{"compound": "α-AlF3(01-12) at its sixfold-coordinated site", "system": "ligand transfer F* + Al(CH3)3 → CH3* + AlF(CH3)2, which hands CH3 to a top Al atom (originally bonded to 6 F), 1.92 nm² cell", "method": "HSE06-D3(BJ)//r²SCAN+rVV10", "remark": "r2SCAN+rVV10 missed its lab check on barriers; a higher saddle may lie on the way; a lower path may exist; much of the barrier may be the way back from a partly reacted state; the saddle may be that of another motion", "intrinsic activation energy (relative to the adsorbed reactant) [eV]": 1.71, "transition state energy with respect to the separated reactants [eV]": -0.11, "reverse activation barrier relative to the adsorbed products [eV]": 1.84, "maximum energy climb along the path through desorption, from any state to a later one [eV]": 1.91}
{"compound": "bare Mo(110)", "system": "reaction GaMe3 → C3H8Ga* + H* (by C-H scission; GaMe3 = trimethylgallium) at a full inhibitor layer of butanethiol (bound by BuSH → C4H9S* + ½ H2; 5.9 per nm²), 1.54 nm² cell", "method": "rev-vdW-DF2//r²SCAN+rVV10", "remark": "not checked against measurements; an unconfirmed saddle", "ETS relative to the separated reactants [eV]": 2.20, "Ea from the adsorbed state [eV]": 2.55, "change in transition-state energy due to the inhibitor (inhibited − uninhibited, most favorable site on each) [eV]": 3.40}
{"compound": "4H-SiC", "space_group": "P63mc", "system": "N atom occupying a C lattice site, 4H polytype, charge +1, C3v symmetry, atom: the defect's N, with 4 Si as neighbours", "method": "HSE06 at r²SCAN's lattice", "Einstein frequency along the stiffest axis (all other atoms fixed) [cm-1]": 610}
{"compound": "Ti-for-Si substitution at the (011) twin boundary of C54-TiSi2", "system": "3.53 solute atoms per nm², with a the shortest axis and c the longest", "method": "PBEsol + Landauer transport", "remark": "the same calculation in r2SCAN missed its lab check on pure metals' clean boundaries; may not be converged", "increase in resistance-area product over the clean boundary [fΩ m²]": 0.914, "AR [fΩ m²]": 1.70, "average electron reflection coefficient [%]": 50.9, "Landauer–Büttiker conductance per unit area [×10¹⁵ S/m²]": 0.2999}
{"compound": "gaseous FeCl(CO)4⁺", "system": "singlet, cation of: tetracarbonylchloroiron", "method": "ωB97X-D3(BJ)", "remark": "a ground state's spin is unsure", "largest C–Fe–Cl bond angle [°]": 161}
{"compound": "bare Ru(0001) versus 4H-SiC(0001), with one OH on each top Si atom", "system": "initial uptake of bis(ethylcyclopentadienyl)ruthenium after the inhibitor (dimethylamino)trimethylsilane (100 Pa; a layer with a one-molecule gap in each cell wherever it stays), precursor at 10 Pa", "method": "transition-state theory on rev-vdW-DF2//r²SCAN+rVV10 (no better than guessing on published processes)", "remark": "this method missed its lab check on sticking probabilities; first steps on ideal surfaces, not a film's selectivity; this approach missed its lab check on selectivity; uptake on Ru(0001) may be too high; uptake on hydroxylated SiC may be too high", "log10(rate on Ru(0001) / rate on hydroxylated SiC) at 150 °C": 32.0, "log10(rate on Ru(0001) / rate on hydroxylated SiC) at 250 °C": 27.0, "log10(rate on Ru(0001) / rate on hydroxylated SiC) at 350 °C": 23.7}
{"compound": "pair of neutral He and In atoms in vacuum", "system": "lowest electronic state found, spin-unrestricted", "method": "scalar-relativistic r²SCAN", "⟨S**2⟩ at r = 1.3 Å": 0.76, "⟨S**2⟩ at r = 1.4 Å": 0.76, "⟨S**2⟩ at r = 1.5 Å": 0.76, "⟨S**2⟩ at r = 1.6 Å": 0.76, "⟨S**2⟩ at r = 1.8 Å": 0.76, "⟨S**2⟩ at r = 2 Å": 0.76}
{"compound": "the reaction CCCHO* → CCCO* + H* on Ru(10-15)", "method": "rev-vdW-DF2", "remark": "not checked against measurements", "reaction energy at infinite separation of the adsorbed species [eV]": -0.12}